Relaxed structures from a DFT study of W substituting for Ru at the coincidence interface of RuAl(110) with Si-terminated 3C-SiC(111)

They can include metastable forms and reference structures, such as a clean host or a free molecule. Learned potentials proposed many of the starting structures, and made any amorphous part.

A slab (Al78C80Ru77Si80W, net moment 20.2 μB), relaxed in r2SCAN with the first 66 atoms held:
316
Lattice="-8.9482 8.4365 0 -5.9655 -12.6547 0 0 0 33.66" pbc="T T F"
Si -3.815 -3.89 14.043
Si -0.074 -0.059 14.044
Si -10.504 2.497 14.022
Si -5.266 -9.76 14.102
Si -7.515 -7.658 14.121
Si -4.512 -6.818 14.068
Si -9.772 -5.571 14.098
Si -6.78 -4.674 14.054
Si -11.979 -3.455 14.092
Si -9.026 -2.583 14.074
Si -6.049 -1.75 14.074
Si -3.044 -0.958 14.117
Si -11.249 -0.465 14.066
Si -8.294 0.38 14.081
Si -5.274 1.254 14.079
Si -2.323 2.077 14.072
Si -7.533 3.328 14.097
Si -4.564 4.195 14.066
Si -9.776 5.386 14.07
Si -6.815 6.277 14.053
C -4.012 -8.504 14.644
C -8.513 -4.281 14.636
C -10.742 -2.168 14.622
C -6.299 4.602 14.642
C -7.003 -9.369 14.675
C -9.242 -7.257 14.709
C -3.278 -5.556 14.661
C -11.516 -5.171 14.701
C -5.529 -3.414 14.696
C -2.553 -2.675 14.686
C -7.768 -1.312 14.749
C -4.812 -0.457 14.726
C -10.011 0.809 14.672
C -7.011 1.589 14.706
C -4.04 2.533 14.726
C -9.258 3.713 14.658
C -8.579 6.693 14.696
C -6.235 -6.356 14.803
C -13.73 -3.068 14.751
C -1.851 0.372 14.762
Ru -6.372 -0.106 16.366
Ru -6.388 -4.475 16.504
Ru -9.369 -4.341 16.546
Ru -3.488 -0.151 16.487
Ru -0.463 -0.214 16.475
Ru -9.481 -8.559 16.567
Ru -6.478 -8.618 16.611
Ru -12.351 -4.352 16.628
Ru -3.326 -4.41 16.563
Ru -9.439 -0.077 16.608
Al -11.008 1.851 16.601
Al -7.975 -6.51 16.725
Al -10.937 -6.439 16.668
Al -4.968 -2.362 16.663
Al -13.923 -2.303 16.742
Al -2.024 -2.256 16.685
Al -10.909 -2.214 16.676
Al -7.884 -2.237 16.699
Ru -12.575 -0.149 16.739
Al -7.847 1.945 16.654
Al -4.851 2.02 16.721
Ru -6.439 4.141 16.685
Al -7.944 6.161 16.658
Al -7.885 -10.7 16.758
Al -4.991 -6.472 16.762
Ru -9.382 3.953 16.754
Si -5.339 -9.698 6.506
Si -7.563 -7.614 6.516
Si -4.584 -6.766 6.508
Si -9.772 -5.516 6.517
Si -6.808 -4.664 6.516
Si -3.834 -3.817 6.506
Si -9.021 -2.558 6.513
Si -6.063 -1.708 6.511
Si -3.092 -0.867 6.513
Si -11.297 -0.417 6.505
Si -0.132 -0.043 6.512
Si -8.303 0.399 6.507
Si -5.321 1.244 6.514
Si -2.346 2.087 6.516
Si -10.546 2.509 6.502
Si -7.563 3.347 6.508
Si -4.578 4.192 6.517
Si -9.808 5.454 6.509
Si -6.838 6.282 6.512
Si -12.039 -3.396 6.847
C -7.061 -9.309 7.135
C -4.078 -8.465 7.126
C -9.296 -7.202 7.14
C -6.314 -6.358 7.133
C -3.33 -5.513 7.117
C -11.532 -5.099 7.099
C -8.546 -4.248 7.138
C -5.564 -3.402 7.128
C -13.78 -2.98 7.09
C -2.586 -2.559 7.128
C -10.78 -2.133 7.093
C -7.798 -1.292 7.132
C -4.82 -0.448 7.133
C -1.842 0.394 7.137
C -10.039 0.814 7.122
C -7.056 1.657 7.125
C -4.073 2.503 7.138
C -9.296 3.764 7.121
C -6.313 4.609 7.131
C -8.556 6.716 7.134
Si -7.054 -9.308 9.035
Si -4.073 -8.467 9.031
Si -9.287 -7.206 9.04
Si -6.307 -6.364 9.035
Si -3.326 -5.519 9.017
Si -8.535 -4.254 9.042
Si -5.557 -3.408 9.027
Si -2.584 -2.567 9.027
Si -7.788 -1.298 9.031
Si -4.814 -0.454 9.033
Si -1.84 0.385 9.037
Si -10.036 0.813 9.023
Si -7.051 1.653 9.026
Si -4.068 2.498 9.04
Si -9.293 3.756 9.022
Si -6.313 4.6 9.03
Si -8.556 6.705 9.037
Si -11.528 -5.102 9.064
Si -13.775 -2.983 9.057
Si -10.773 -2.138 9.061
C -6.554 -11.006 9.648
C -11.027 -6.79 9.648
C -5.057 -5.104 9.64
C -13.27 -4.681 9.646
C -2.077 -4.261 9.637
C -12.514 -1.73 9.646
C -9.525 -0.883 9.638
C -11.771 1.224 9.637
C -8.784 2.065 9.641
C -5.802 2.912 9.648
C -8.044 5.014 9.648
C -8.781 -8.896 9.663
C -5.802 -8.059 9.659
C -8.041 -5.947 9.661
C -10.275 -3.838 9.659
C -7.288 -2.992 9.653
C -4.313 -2.146 9.653
C -1.337 -1.307 9.658
C -6.545 -0.036 9.657
C -3.565 0.803 9.663
Si -5.049 -5.112 11.534
Si -2.075 -4.268 11.533
Si -9.524 -0.886 11.546
Si -11.764 1.212 11.536
Si -8.777 2.058 11.541
Si -5.798 2.916 11.547
Si -6.544 -11.003 11.555
Si -8.778 -8.89 11.566
Si -5.791 -8.066 11.566
Si -11.028 -6.793 11.555
Si -8.032 -5.955 11.563
Si -13.264 -4.684 11.552
Si -10.27 -3.843 11.575
Si -7.284 -2.996 11.551
Si -4.31 -2.155 11.552
Si -12.502 -1.735 11.56
Si -1.335 -1.32 11.559
Si -6.543 -0.034 11.559
Si -3.561 0.801 11.564
Si -8.044 5.002 11.55
C -3.81 -3.849 12.146
C -11.251 -0.473 12.145
C -10.515 2.471 12.135
C -5.283 -9.77 12.176
C -7.514 -7.635 12.197
C -4.548 -6.798 12.164
C -9.774 -5.544 12.182
C -6.777 -4.695 12.16
C -12.014 -3.436 12.172
C -9.008 -2.576 12.166
C -6.039 -1.73 12.176
C -3.068 -0.897 12.2
C -0.092 -0.046 12.161
C -8.276 0.367 12.166
C -5.286 1.23 12.178
C -2.311 2.06 12.175
C -7.527 3.307 12.17
C -4.55 4.178 12.155
C -9.775 5.424 12.16
C -6.809 6.278 12.154
Ru -6.448 -10.725 18.744
Al -7.954 -8.584 18.709
Ru -12.399 -6.478 18.738
Ru -3.46 -6.506 18.741
Ru -9.439 -6.447 18.729
Al -13.897 -4.377 18.739
Al -7.912 -4.361 18.675
Al -4.936 -4.38 18.678
Ru -9.408 -2.262 18.694
Ru -6.423 -2.259 18.67
Ru -12.411 -2.235 18.726
Ru -3.475 -2.239 18.696
Al -10.87 -0.156 18.742
Al -4.961 -0.154 18.696
Al -1.944 -0.174 18.727
Al -7.918 -0.147 18.704
Ru -3.436 1.928 18.744
Ru -9.437 2.002 18.666
Ru -6.42 1.952 18.694
Al -4.902 4.068 18.746
Ru -9.422 6.147 18.677
Al -5.025 -8.595 18.828
Ru -6.464 -6.476 18.765
Al -10.94 -4.347 18.76
Al -10.99 4.079 18.791
Al -7.881 4.072 18.832
Ru -9.417 -8.59 20.839
Al -10.918 -6.471 20.844
Ru -12.419 -4.373 20.846
Ru -9.408 -4.36 20.829
Ru -6.44 -4.358 20.81
Ru -3.49 -4.369 20.841
Al -10.902 -2.259 20.824
Al -7.926 -2.253 20.814
Al -4.956 -2.254 20.824
Al -1.971 -2.268 20.82
Ru -6.443 -0.15 20.809
Ru -3.455 -0.162 20.834
Ru -0.471 -0.168 20.832
Ru -9.417 -0.139 20.83
Al -4.948 1.947 20.837
Al -10.904 1.965 20.827
Al -7.936 1.962 20.815
Ru -9.429 4.067 20.844
Al -7.929 6.164 20.833
Al -7.92 -10.713 20.869
Ru -6.473 -8.595 20.874
Al -7.938 -6.474 20.862
Al -4.965 -6.489 20.864
Al -13.911 -2.256 20.856
Ru -12.395 -0.147 20.851
Ru -6.411 4.058 20.865
Al -4.94 -8.587 22.937
Ru -9.433 -6.477 22.946
Ru -3.447 -6.474 22.943
Al -10.908 -4.367 22.924
Al -7.923 -4.374 22.939
Al -4.966 -4.376 22.948
Ru -12.396 -2.26 22.936
Ru -9.418 -2.253 22.948
Ru -6.445 -2.261 22.942
Ru -3.461 -2.264 22.947
Al -4.96 -0.155 22.929
Al -1.965 -0.151 22.946
Al -7.929 -0.149 22.932
Ru -3.469 1.95 22.947
Al -10.913 4.066 22.936
Al -7.931 4.065 22.941
Ru -9.426 6.174 22.945
Ru -6.44 -10.666 23.019
Al -7.953 -8.592 22.964
Ru -12.409 -6.483 22.961
Ru -6.445 -6.516 23.014
Al -13.907 -4.368 22.95
Al -10.927 -0.149 22.965
Ru -9.422 1.955 22.951
Ru -6.441 1.96 22.952
Al -4.923 4.066 22.981
Al -8.042 -6.381 25.029
Al -4.843 -6.368 25.029
Ru -12.379 -4.419 25.031
Ru -9.446 -4.321 25.032
Ru -3.429 -4.321 25.038
Al -13.785 -2.367 25.026
Ru -9.43 -0.151 25.032
Ru -3.49 -0.202 25.039
Ru -6.446 -0.146 25.032
Al -2.078 1.851 25.035
Ru -9.419 4.058 25.036
Ru -6.438 4.064 25.039
Ru -9.331 -8.596 25.102
Al -10.892 -6.505 25.065
Ru -6.445 -4.386 25.063
Al -7.92 -2.252 25.056
Al -4.986 -2.275 25.055
Al -10.935 -2.236 25.056
Al -1.935 -2.249 25.057
Ru -12.514 -0.144 25.092
Ru -0.477 -0.135 25.064
Al -10.92 1.954 25.054
Al -7.932 1.956 25.055
Al -4.947 1.958 25.059
Al -7.949 6.167 25.061
W -6.43 -8.591 25.405
Ru -6.438 -10.403 27.004
Ru -6.442 -6.774 27.003
Ru -12.422 -6.453 27.146
Al -10.915 -4.371 27.139
Al -7.924 -4.415 27.114
Al -4.947 -4.394 27.114
Al -13.905 -4.328 27.11
Ru -9.409 -2.292 27.143
Ru -3.463 -2.26 27.134
Al -10.868 -0.162 27.128
Al -7.947 -0.166 27.116
Al -4.985 -0.186 27.132
Al -1.972 -0.13 27.117
Ru -6.451 1.936 27.148
Ru -9.42 1.975 27.144
Al -10.885 4.102 27.131
Al -7.922 4.078 27.121
Al -4.998 4.071 27.138
Ru -9.451 -6.456 27.183
Ru -3.411 -6.441 27.171
Ru -12.379 -2.285 27.176
Ru -6.453 -2.289 27.173
Ru -3.506 1.915 27.178
Ru -9.415 6.203 27.173
Al -8.234 -8.602 27.501
Al -4.646 -8.578 27.507

A slab (Al78C80Ru77Si80W, net moment 17.9 μB), relaxed in r2SCAN with the first 66 atoms held:
316
Lattice="-8.9482 8.4365 0 -5.9655 -12.6547 0 0 0 33.66" pbc="T T F"
Si -3.815 -3.89 14.043
Si -0.074 -0.059 14.044
Si -10.504 2.497 14.022
Si -5.266 -9.76 14.102
Si -7.515 -7.658 14.121
Si -4.512 -6.818 14.068
Si -9.772 -5.571 14.098
Si -6.78 -4.674 14.054
Si -11.979 -3.455 14.092
Si -9.026 -2.583 14.074
Si -6.049 -1.75 14.074
Si -3.044 -0.958 14.117
Si -11.249 -0.465 14.066
Si -8.294 0.38 14.081
Si -5.274 1.254 14.079
Si -2.323 2.077 14.072
Si -7.533 3.328 14.097
Si -4.564 4.195 14.066
Si -9.776 5.386 14.07
Si -6.815 6.277 14.053
C -4.012 -8.504 14.644
C -8.513 -4.281 14.636
C -10.742 -2.168 14.622
C -6.299 4.602 14.642
C -7.003 -9.369 14.675
C -9.242 -7.257 14.709
C -3.278 -5.556 14.661
C -11.516 -5.171 14.701
C -5.529 -3.414 14.696
C -2.553 -2.675 14.686
C -7.768 -1.312 14.749
C -4.812 -0.457 14.726
C -10.011 0.809 14.672
C -7.011 1.589 14.706
C -4.04 2.533 14.726
C -9.258 3.713 14.658
C -8.579 6.693 14.696
C -6.235 -6.356 14.803
C -13.73 -3.068 14.751
C -1.851 0.372 14.762
Ru -6.372 -0.106 16.366
Ru -6.388 -4.475 16.504
Ru -9.369 -4.341 16.546
Ru -3.488 -0.151 16.487
Ru -0.463 -0.214 16.475
Ru -9.481 -8.559 16.567
Ru -6.478 -8.618 16.611
Ru -12.351 -4.352 16.628
Ru -3.326 -4.41 16.563
Ru -9.439 -0.077 16.608
Al -11.008 1.851 16.601
Al -7.975 -6.51 16.725
Al -10.937 -6.439 16.668
Al -4.968 -2.362 16.663
Al -13.923 -2.303 16.742
Al -2.024 -2.256 16.685
Al -10.909 -2.214 16.676
Al -7.884 -2.237 16.699
Ru -12.575 -0.149 16.739
Al -7.847 1.945 16.654
Al -4.851 2.02 16.721
Ru -6.439 4.141 16.685
Al -7.944 6.161 16.658
Al -7.885 -10.7 16.758
Al -4.991 -6.472 16.762
Ru -9.382 3.953 16.754
W -6.295 -6.422 4.913
Si -5.363 -9.617 6.451
Si -7.56 -7.633 6.524
Si -4.577 -6.786 6.521
Si -9.766 -5.52 6.508
Si -6.808 -4.673 6.531
Si -3.838 -3.833 6.502
Si -9.025 -2.553 6.511
Si -6.064 -1.704 6.509
Si -3.094 -0.868 6.511
Si -11.294 -0.416 6.521
Si -0.133 -0.028 6.503
Si -8.302 0.401 6.511
Si -5.323 1.245 6.517
Si -2.351 2.088 6.531
Si -10.539 2.508 6.508
Si -7.563 3.349 6.509
Si -4.583 4.189 6.521
Si -9.807 5.458 6.505
Si -6.839 6.287 6.51
Si -12.049 -3.383 6.835
C -13.79 -2.942 7.048
C -9.3 -7.209 7.135
C -3.323 -5.521 7.116
C -11.532 -5.091 7.087
C -8.547 -4.245 7.125
C -5.565 -3.4 7.116
C -2.591 -2.565 7.117
C -10.778 -2.132 7.096
C -7.798 -1.292 7.132
C -4.821 -0.448 7.132
C -1.846 0.391 7.135
C -10.033 0.816 7.129
C -7.056 1.659 7.127
C -4.08 2.502 7.144
C -9.294 3.768 7.12
C -6.316 4.612 7.129
C -8.558 6.726 7.125
C -7.078 -9.316 7.161
C -4.06 -8.463 7.152
C -6.315 -6.356 7.208
Si -7.059 -9.312 9.046
Si -4.067 -8.469 9.042
Si -9.288 -7.208 9.039
Si -6.304 -6.372 9.05
Si -3.323 -5.522 9.02
Si -8.533 -4.257 9.038
Si -5.557 -3.413 9.024
Si -13.777 -2.972 9.037
Si -2.585 -2.57 9.022
Si -7.788 -1.298 9.032
Si -4.815 -0.454 9.033
Si -1.841 0.385 9.035
Si -10.035 0.814 9.028
Si -7.051 1.655 9.028
Si -4.069 2.5 9.045
Si -9.293 3.759 9.022
Si -6.314 4.602 9.03
Si -8.556 6.709 9.031
Si -11.527 -5.099 9.054
Si -10.772 -2.139 9.06
C -6.553 -11.009 9.648
C -11.028 -6.787 9.644
C -5.055 -5.106 9.643
C -13.27 -4.674 9.632
C -2.077 -4.261 9.636
C -7.287 -2.994 9.649
C -4.314 -2.148 9.649
C -12.512 -1.733 9.647
C -9.524 -0.883 9.64
C -11.769 1.225 9.645
C -8.783 2.067 9.643
C -5.804 2.915 9.65
C -8.045 5.018 9.646
C -8.784 -8.894 9.67
C -5.8 -8.065 9.671
C -8.041 -5.95 9.663
C -10.272 -3.839 9.654
C -1.339 -1.308 9.653
C -6.545 -0.036 9.657
C -3.566 0.803 9.664
Si -5.048 -5.112 11.535
Si -13.264 -4.681 11.545
Si -2.075 -4.268 11.533
Si -7.283 -2.997 11.55
Si -9.524 -0.886 11.547
Si -11.763 1.213 11.54
Si -8.776 2.059 11.543
Si -5.798 2.918 11.548
Si -8.045 5.004 11.549
Si -6.542 -11.005 11.555
Si -8.779 -8.888 11.57
Si -5.79 -8.069 11.571
Si -11.029 -6.792 11.553
Si -8.033 -5.956 11.564
Si -10.269 -3.844 11.572
Si -4.31 -2.156 11.55
Si -12.502 -1.737 11.56
Si -1.335 -1.321 11.556
Si -6.543 -0.034 11.559
Si -3.561 0.801 11.564
C -3.81 -3.849 12.146
C -11.251 -0.474 12.145
C -10.514 2.472 12.136
C -5.282 -9.772 12.179
C -7.514 -7.635 12.2
C -4.548 -6.798 12.167
C -9.774 -5.544 12.182
C -6.776 -4.696 12.16
C -12.013 -3.438 12.171
C -9.007 -2.577 12.165
C -6.039 -1.73 12.175
C -3.068 -0.898 12.199
C -0.092 -0.047 12.159
C -8.276 0.367 12.167
C -5.287 1.231 12.178
C -2.311 2.06 12.175
C -7.528 3.309 12.171
C -4.551 4.179 12.156
C -9.775 5.424 12.159
C -6.809 6.28 12.151
Ru -6.448 -10.721 18.744
Al -7.956 -8.584 18.707
Ru -12.399 -6.477 18.736
Ru -3.461 -6.506 18.741
Ru -9.439 -6.445 18.728
Al -13.897 -4.377 18.743
Al -7.913 -4.36 18.68
Al -4.937 -4.379 18.68
Ru -9.408 -2.261 18.696
Ru -6.422 -2.259 18.67
Ru -12.41 -2.236 18.726
Ru -3.475 -2.238 18.699
Al -10.874 -0.157 18.744
Al -4.963 -0.154 18.695
Al -1.942 -0.173 18.728
Al -7.912 -0.148 18.704
Ru -6.418 1.95 18.695
Ru -3.437 1.927 18.743
Ru -9.437 1.997 18.664
Al -4.899 4.068 18.748
Ru -9.423 6.151 18.678
Al -5.022 -8.595 18.826
Ru -6.464 -6.478 18.765
Al -10.938 -4.346 18.76
Al -10.989 4.078 18.791
Al -7.886 4.072 18.828
Ru -9.409 -8.589 20.841
Al -10.914 -6.476 20.842
Ru -12.411 -4.372 20.85
Ru -9.414 -4.36 20.837
Ru -6.439 -4.362 20.815
Ru -3.487 -4.371 20.843
Al -13.904 -2.259 20.85
Al -10.907 -2.254 20.827
Al -7.92 -2.256 20.817
Al -4.958 -2.257 20.828
Al -1.968 -2.267 20.821
Ru -6.437 -0.153 20.817
Ru -3.459 -0.161 20.833
Ru -0.473 -0.163 20.838
Ru -9.411 -0.141 20.822
Al -10.904 1.961 20.825
Al -7.934 1.961 20.809
Al -4.945 1.951 20.841
Ru -9.431 4.067 20.845
Al -7.933 6.166 20.829
Al -7.927 -10.714 20.862
Ru -6.474 -8.595 20.871
Al -7.941 -6.47 20.86
Al -4.964 -6.486 20.863
Ru -12.403 -0.145 20.858
Ru -6.417 4.059 20.855
Ru -3.451 -6.479 22.946
Al -13.901 -4.37 22.948
Al -10.912 -4.365 22.943
Al -7.919 -4.372 22.949
Ru -12.406 -2.259 22.948
Ru -9.416 -2.26 22.94
Ru -6.441 -2.257 22.949
Ru -3.462 -2.264 22.948
Al -10.903 -0.153 22.938
Al -7.929 -0.152 22.932
Al -4.95 -0.154 22.938
Al -1.97 -0.156 22.944
Ru -9.417 1.958 22.943
Al -10.918 4.066 22.941
Al -7.93 4.066 22.938
Ru -6.441 -10.704 22.968
Al -7.938 -8.586 22.98
Al -4.961 -8.584 22.961
Ru -12.41 -6.478 22.951
Ru -9.43 -6.476 22.953
Ru -6.446 -6.48 22.994
Al -4.966 -4.377 22.956
Ru -6.443 1.956 22.95
Ru -3.46 1.953 22.96
Al -4.941 4.066 22.953
Ru -9.425 6.172 22.951
Al -10.921 -6.482 25.047
Ru -12.404 -4.369 25.039
Ru -9.424 -4.375 25.034
Ru -3.452 -4.37 25.034
Al -10.911 -2.261 25.048
Ru -9.422 -0.153 25.034
Ru -6.446 -0.156 25.03
Ru -3.461 -0.154 25.045
Ru -12.401 -0.145 25.033
Ru -0.473 -0.15 25.037
Al -10.906 1.961 25.039
Ru -9.417 4.069 25.035
Ru -6.448 4.064 25.037
Al -7.945 -10.703 25.072
Ru -9.431 -8.588 25.051
Ru -6.442 -8.582 25.111
Al -7.954 -6.481 25.059
Al -4.929 -6.477 25.052
Ru -6.44 -4.376 25.102
Al -13.882 -2.263 25.061
Al -7.944 -2.259 25.053
Al -4.941 -2.257 25.06
Al -1.964 -2.258 25.058
Al -7.935 1.954 25.057
Al -4.956 1.953 25.063
Al -7.93 6.178 25.061
Ru -6.427 -10.673 27.149
Al -8.004 -8.65 27.126
Al -4.88 -8.62 27.114
Ru -9.463 -6.49 27.132
Ru -3.416 -6.471 27.123
Al -13.891 -4.366 27.123
Al -10.917 -4.36 27.119
Al -7.996 -4.343 27.113
Al -4.878 -4.314 27.113
Ru -6.453 -2.286 27.142
Al -10.908 -0.166 27.116
Al -7.939 -0.158 27.119
Al -4.978 -0.167 27.129
Al -1.944 -0.138 27.131
Ru -9.437 1.96 27.145
Al -4.969 4.026 27.126
Al -10.901 4.106 27.116
Al -7.934 4.066 27.12
Ru -12.396 -6.483 27.152
Ru -12.39 -2.273 27.156
Ru -9.434 -2.253 27.156
Ru -3.439 -2.227 27.158
Ru -6.463 1.943 27.154
Ru -3.483 1.921 27.166
Ru -9.406 6.187 27.153
